First-principles data

We ran r²SCAN+rVV10 on CaSnSb2 (I4/mcm) and found that its real part of the dielectric constant at a wavelength of 633 nm is 11 and its absorptive part ε_2 of the complex permittivity for 633 nm light is 26.
When CaPd6Ag6 (#71) is calculated with r2SCAN, the real part of the dielectric constant at a wavelength of 633 nm is -6.1 and the absorptive part ε_2 of the complex permittivity for 633 nm light is 13.
When ZrRh6Ge4 (P-6m2) is calculated with r2SCAN, the real part of the dielectric constant at a wavelength of 633 nm is 4.0 and the absorptive part ε_2 of the complex permittivity for 633 nm light is 23.
We ran r2SCAN on ZrCoGe (P4/nmm) and found that its real part of the dielectric constant at a wavelength of 633 nm is 3.0 and its absorptive part ε_2 of the complex permittivity for 633 nm light is 19.
We ran r²SCAN+rVV10 on Y6SbAs3Se2 (#12) and found that its real part of the dielectric constant at a wavelength of 633 nm is 6.4 and its absorptive part ε_2 of the complex permittivity for 633 nm light is 4.5.
When Ca3Au4Al7 (#12) is calculated with r2SCAN, the real part of the dielectric constant at a wavelength of 633 nm is -11 and the absorptive part ε_2 of the complex permittivity for 633 nm light is 21.
We ran r2SCAN on Y2Zn2Al3 (#63) and found that its real part of the dielectric constant at a wavelength of 633 nm is 1.4 and its absorptive part ε_2 of the complex permittivity for 633 nm light is 31.
When Ho2Ni2Sn (#127) is calculated with r2SCAN, the real part of the dielectric constant at a wavelength of 633 nm is -2.6 and the absorptive part ε_2 of the complex permittivity for 633 nm light is 20.
When Y4Au3Ga (#25) is calculated with r2SCAN, the real part of the dielectric constant at a wavelength of 633 nm is -5.9 and the absorptive part ε_2 of the complex permittivity for 633 nm light is 15.
We ran r²SCAN+rVV10 on MgSnP (#12) and found that its real part of the dielectric constant at a wavelength of 633 nm is 11 and its absorptive part ε_2 of the complex permittivity for 633 nm light is 5.4.
When BiGe4Te5 (#71) is calculated with r²SCAN+rVV10, the real part of the dielectric constant at a wavelength of 633 nm is -33 and the absorptive part ε_2 of the complex permittivity for 633 nm light is 37.
When TaNbW (#63) is calculated with r2SCAN, the real part of the dielectric constant at a wavelength of 633 nm is -0.18 and the absorptive part ε_2 of the complex permittivity for 633 nm light is 22.
We ran r2SCAN on SrCaMg2Ag4 (R-3m) and found that its real part of the dielectric constant at a wavelength of 633 nm is -11 and its absorptive part ε_2 of the complex permittivity for 633 nm light is 5.8.
When Sc6As2P3S (#12) is calculated with r2SCAN, the real part of the dielectric constant at a wavelength of 633 nm is 9.9 and the absorptive part ε_2 of the complex permittivity for 633 nm light is 11.
When Zr4CuAu (P4/mmm) is calculated with r2SCAN, the real part of the dielectric constant at a wavelength of 633 nm is 1.3 and the absorptive part ε_2 of the complex permittivity for 633 nm light is 23.
When Zr2GaGe3 (#38) is calculated with r2SCAN, the real part of the dielectric constant at a wavelength of 633 nm is 12 and the absorptive part ε_2 of the complex permittivity for 633 nm light is 24.